Relaxed structures from a DFT study of P on Si's site next to interstitial N in SiC (P63mc); 4H polytype

They can include metastable forms, forms that only their symmetry keeps from distorting, and reference structures, such as a clean host or a free molecule. Many lattices were held, and may come from another functional. Learned potentials proposed many of the starting structures, and made any amorphous part.

A supercell with the defect (48 C, 1 N, 1 P and 47 Si atoms, charge +1, net moment 1 μB), relaxed in r2SCAN:
97
Lattice="9.2337 5.3311 0 -9.2337 5.3311 0 0 5.3311 10.0772" pbc="T T T"
Si -4.581 2.674 0.007
Si -6.169 5.309 0.007
Si 3.077 5.294 0.018
Si -4.682 7.95 0.021
Si -1.524 7.968 0.013
Si 1.585 7.955 0.01
P 6.042 5.153 0.116
Si 0.091 10.483 0.115
C -1.539 2.631 1.806
C 1.531 2.655 1.887
C -6.158 5.312 1.898
C -3.082 5.329 1.883
C -0.001 5.328 1.881
C 3.072 5.312 1.902
C 6.097 5.267 1.907
C -4.639 7.972 1.905
C -1.54 7.984 1.894
C 1.554 7.977 1.901
C 4.619 7.987 1.887
C 0.043 10.614 1.963
Si 0.003 1.76 2.504
Si -4.614 4.437 2.521
Si -1.54 4.432 2.494
Si 1.527 4.431 2.523
Si -6.171 7.085 2.534
Si -3.087 7.097 2.523
Si 0.01 7.097 2.524
Si 3.083 7.09 2.533
Si 6.152 7.104 2.492
Si -1.526 9.751 2.527
Si 4.565 4.396 2.572
Si 1.571 9.74 2.572
C -1.539 4.435 4.389
C 1.538 4.443 4.413
C -6.161 7.101 4.425
C -3.078 7.112 4.408
C 0.001 7.112 4.408
C 3.084 7.102 4.424
C 6.158 7.107 4.387
C -4.627 9.763 4.444
C -1.546 9.807 4.386
C 4.618 9.773 4.412
C -0.003 12.449 4.401
C 1.553 9.764 4.451
Si -3.076 5.329 5.015
Si -0.001 5.329 5.022
Si -7.698 8.001 5.038
Si -1.539 8.041 4.975
Si 4.62 8 5.034
Si 7.694 7.999 5.03
Si -3.084 10.674 5.033
Si 0.005 10.678 5.03
Si 3.068 5.331 5.056
Si -4.62 7.984 5.052
Si 1.542 7.989 5.053
Si 3.086 10.661 5.058
C -1.537 8.114 6.813
C -0.02 5.346 6.919
C -4.613 7.995 6.946
C 1.537 7.998 6.939
C 4.62 8.015 6.928
C -6.169 10.671 6.942
C -3.089 10.698 6.915
C 0.009 10.701 6.916
C 3.097 10.672 6.948
C 6.18 10.68 6.914
C -1.545 13.343 6.932
C 1.539 13.345 6.924
Si -1.535 6.358 7.364
Si -3.085 8.929 7.528
Si 0.01 8.931 7.525
Si 6.158 8.907 7.55
Si -1.541 11.569 7.549
Si 1.512 6.221 7.57
Si -6.156 8.89 7.561
Si 3.075 8.89 7.561
Si 4.652 11.547 7.56
Si -4.632 11.57 7.554
Si 1.554 11.572 7.554
Si -0.003 14.226 7.561
N -1.567 6.811 9.001
C -3.115 8.981 9.431
C 0.035 8.978 9.427
C -1.546 11.56 9.447
C 1.486 6.191 9.472
C 6.097 8.837 9.493
C -6.137 8.861 9.456
C 3.06 8.866 9.458
C 1.589 11.548 9.451
C 4.697 11.491 9.495
C -4.656 11.553 9.45
C 0.045 14.119 9.459
C 7.636 11.026 9.786
Si -1.538 8.217 9.994
Si 1.507 7.99 10.076
Si -3.107 10.711 10.074
Si 0.029 10.71 10.071

A supercell with the defect (48 C, 1 N, 1 P and 47 Si atoms, charge +1, net moment 1 μB), relaxed in HSE06:
97
Lattice="9.2337 5.3311 0 -9.2337 5.3311 0 0 5.3311 10.0772" pbc="T T T"
Si -4.581 2.673 0.006
Si -6.169 5.309 0.007
Si 3.078 5.294 0.018
Si -4.682 7.95 0.021
Si -1.525 7.97 0.013
Si 1.585 7.954 0.01
P 6.042 5.153 0.115
Si 0.092 10.483 0.115
C -1.539 2.631 1.806
C 1.531 2.655 1.887
C -6.158 5.312 1.898
C -3.082 5.328 1.884
C -0.001 5.328 1.881
C 3.072 5.312 1.902
C 6.097 5.268 1.906
C -4.639 7.972 1.905
C -1.54 7.984 1.894
C 1.553 7.977 1.902
C 4.619 7.987 1.887
C 0.043 10.614 1.964
Si 0.003 1.76 2.504
Si -4.615 4.437 2.521
Si -1.54 4.431 2.494
Si 1.527 4.431 2.522
Si -6.172 7.084 2.534
Si -3.087 7.097 2.524
Si 0.01 7.097 2.524
Si 3.083 7.09 2.533
Si 6.152 7.103 2.492
Si -1.527 9.752 2.526
Si 4.565 4.396 2.572
Si 1.571 9.739 2.573
C -1.539 4.434 4.389
C 1.538 4.443 4.413
C -6.161 7.101 4.425
C -3.078 7.111 4.409
C 0.001 7.112 4.408
C 3.084 7.102 4.424
C 6.158 7.107 4.388
C -4.627 9.763 4.444
C -1.546 9.808 4.385
C 4.618 9.773 4.412
C -0.004 12.449 4.401
C 1.553 9.764 4.452
Si -3.076 5.328 5.014
Si -0.002 5.329 5.021
Si -7.698 8.001 5.038
Si -1.539 8.042 4.974
Si 4.62 7.999 5.034
Si 7.693 7.999 5.031
Si -3.084 10.674 5.033
Si 0.005 10.678 5.029
Si 3.068 5.331 5.056
Si -4.62 7.984 5.052
Si 1.542 7.988 5.053
Si 3.087 10.661 5.058
C -1.537 8.114 6.813
C -0.02 5.346 6.919
C -4.613 7.994 6.947
C 1.537 7.997 6.94
C 4.621 8.015 6.929
C -6.169 10.671 6.942
C -3.089 10.698 6.916
C 0.01 10.701 6.916
C 3.097 10.672 6.949
C 6.179 10.679 6.913
C -1.545 13.343 6.932
C 1.539 13.345 6.924
Si -1.535 6.358 7.363
Si -3.084 8.928 7.529
Si 0.009 8.93 7.525
Si -1.541 11.568 7.549
Si 1.512 6.221 7.57
Si -6.156 8.89 7.56
Si 3.075 8.889 7.561
Si 6.158 8.907 7.551
Si 4.652 11.546 7.561
Si -4.631 11.57 7.554
Si 1.554 11.572 7.554
Si -0.003 14.226 7.561
N -1.571 6.811 9.002
C -3.115 8.982 9.431
C 0.035 8.978 9.426
C -1.546 11.561 9.447
C 1.487 6.191 9.472
C 6.096 8.839 9.494
C -6.138 8.861 9.456
C 3.06 8.866 9.458
C 1.59 11.548 9.451
C 4.698 11.49 9.496
C -4.656 11.554 9.45
C 0.045 14.118 9.459
C 7.636 11.03 9.782
Si -1.538 8.218 9.993
Si 1.507 7.99 10.075
Si -3.107 10.711 10.074
Si 0.029 10.711 10.07

A supercell with the defect (48 C, 1 N, 1 P and 47 Si atoms, charge +1, net moment 1 μB), relaxed in PBEsol:
97
Lattice="9.2337 5.3311 0 -9.2337 5.3311 0 0 5.3311 10.0772" pbc="T T T"
Si -4.581 2.671 0.006
Si -6.17 5.308 0.007
Si 3.08 5.294 0.017
Si -4.684 7.949 0.022
Si -1.526 7.971 0.012
Si 1.587 7.955 0.012
P 6.039 5.152 0.113
Si 0.094 10.484 0.114
C -1.539 2.63 1.807
C 1.531 2.655 1.887
C -6.159 5.312 1.898
C -3.082 5.328 1.884
C -0.001 5.328 1.882
C 3.072 5.313 1.902
C 6.097 5.268 1.906
C -4.639 7.972 1.906
C -1.54 7.985 1.894
C 1.553 7.977 1.902
C 4.619 7.986 1.887
C 0.043 10.616 1.965
Si 0.003 1.76 2.505
Si -4.615 4.436 2.521
Si -1.54 4.43 2.495
Si 1.528 4.431 2.522
Si -6.172 7.084 2.534
Si -3.087 7.097 2.524
Si 0.009 7.097 2.524
Si 3.084 7.09 2.533
Si 6.152 7.101 2.492
Si -1.528 9.754 2.524
Si 4.564 4.395 2.574
Si 1.572 9.738 2.574
C -1.539 4.433 4.389
C 1.539 4.443 4.412
C -6.161 7.1 4.426
C -3.078 7.111 4.409
C 0.002 7.112 4.408
C 3.084 7.102 4.424
C 6.158 7.107 4.387
C -4.627 9.763 4.446
C -1.546 9.81 4.385
C 4.618 9.773 4.411
C -0.003 12.449 4.401
C 1.553 9.764 4.454
Si -3.076 5.327 5.014
Si -0.001 5.328 5.02
Si -7.698 8.001 5.038
Si -1.539 8.042 4.97
Si 4.62 7.999 5.035
Si 7.693 7.998 5.032
Si -3.085 10.674 5.034
Si 0.005 10.678 5.03
Si 3.068 5.331 5.057
Si -4.62 7.983 5.054
Si 1.543 7.988 5.054
Si 3.087 10.661 5.059
C -1.536 8.118 6.812
C -0.019 5.343 6.918
C -4.613 7.994 6.948
C 1.537 7.997 6.94
C 4.621 8.015 6.929
C -6.17 10.672 6.943
C -3.089 10.698 6.917
C 0.01 10.701 6.916
C 3.097 10.672 6.95
C 6.179 10.677 6.913
C -1.545 13.342 6.933
C 1.538 13.346 6.924
Si -1.535 6.354 7.353
Si -3.084 8.927 7.53
Si 0.01 8.93 7.526
Si -1.541 11.568 7.55
Si 1.511 6.221 7.57
Si -6.157 8.891 7.56
Si 3.075 8.89 7.561
Si 6.158 8.907 7.553
Si 4.652 11.547 7.562
Si -4.632 11.57 7.554
Si 1.554 11.573 7.554
Si -0.004 14.226 7.561
N -1.571 6.815 8.999
C -3.118 8.983 9.431
C 0.039 8.98 9.426
C 1.593 11.548 9.45
C -4.659 11.553 9.449
C -1.546 11.56 9.447
C 1.486 6.192 9.471
C 6.096 8.835 9.493
C -6.137 8.861 9.456
C 3.06 8.866 9.457
C 4.699 11.491 9.495
C 0.045 14.116 9.457
C 7.636 11.03 9.777
Si -1.537 8.226 10.001
Si 1.508 7.99 10.075
Si -3.108 10.714 10.076
Si 0.03 10.714 10.071

A supercell with the defect (48 C, 1 N, 1 P and 47 Si atoms, charge +1, net moment 1 μB), relaxed in RPBE:
97
Lattice="9.2337 5.3311 0 -9.2337 5.3311 0 0 5.3311 10.0772" pbc="T T T"
Si -4.582 2.672 0.006
Si -6.17 5.309 0.006
Si 3.079 5.294 0.017
Si -4.684 7.948 0.022
Si -1.525 7.97 0.011
Si 1.587 7.955 0.011
P 6.038 5.152 0.115
Si 0.097 10.482 0.115
C -1.539 2.63 1.808
C 1.531 2.655 1.887
C -6.158 5.312 1.898
C -3.082 5.328 1.884
C -0.001 5.328 1.882
C 3.072 5.313 1.902
C 6.096 5.269 1.911
C -4.639 7.972 1.906
C -1.54 7.985 1.894
C 1.553 7.977 1.902
C 4.618 7.986 1.887
C 0.044 10.616 1.966
Si 0.003 1.761 2.505
Si -4.615 4.436 2.521
Si -1.54 4.43 2.495
Si 1.528 4.431 2.522
Si -6.172 7.084 2.534
Si -3.087 7.097 2.524
Si 0.01 7.097 2.523
Si 3.084 7.09 2.533
Si 6.152 7.103 2.493
Si -1.527 9.754 2.525
Si 4.564 4.395 2.575
Si 1.573 9.739 2.574
C -1.539 4.434 4.389
C 1.539 4.443 4.412
C -6.161 7.1 4.425
C -3.078 7.111 4.408
C 0.002 7.112 4.408
C 3.084 7.102 4.424
C 6.158 7.108 4.388
C -4.627 9.763 4.447
C -1.546 9.81 4.385
C 4.618 9.773 4.411
C -0.003 12.45 4.401
C 1.553 9.764 4.454
Si -3.076 5.328 5.014
Si -0.001 5.328 5.02
Si -7.698 8.001 5.038
Si -1.539 8.042 4.969
Si 4.62 8 5.035
Si 7.693 7.999 5.032
Si -3.085 10.675 5.034
Si 0.005 10.679 5.03
Si 3.068 5.331 5.057
Si -4.62 7.983 5.053
Si 1.543 7.988 5.054
Si 3.087 10.661 5.059
C -1.536 8.118 6.81
C -0.019 5.343 6.917
C -4.613 7.994 6.947
C 1.537 7.997 6.941
C 4.62 8.015 6.928
C -6.17 10.671 6.943
C -3.089 10.698 6.917
C 0.01 10.702 6.916
C 3.097 10.672 6.95
C 6.179 10.677 6.913
C -1.545 13.343 6.932
C 1.539 13.346 6.924
Si -1.534 6.354 7.352
Si -3.084 8.927 7.53
Si 0.01 8.93 7.526
Si -1.541 11.568 7.55
Si 1.511 6.221 7.57
Si -6.157 8.891 7.561
Si 3.075 8.89 7.561
Si 6.158 8.906 7.551
Si 4.651 11.547 7.561
Si -4.632 11.57 7.554
Si 1.554 11.573 7.554
Si -0.004 14.226 7.56
N -1.566 6.815 8.998
C -3.118 8.982 9.431
C 0.039 8.98 9.426
C 1.592 11.548 9.45
C -4.659 11.552 9.449
C -1.546 11.559 9.446
C 1.486 6.192 9.471
C 6.096 8.832 9.491
C -6.137 8.861 9.455
C 3.06 8.866 9.457
C 4.695 11.493 9.494
C 0.045 14.116 9.456
C 7.639 11.026 9.781
Si -1.537 8.225 10.002
Si 1.508 7.989 10.075
Si -3.108 10.713 10.075
Si 0.03 10.714 10.071
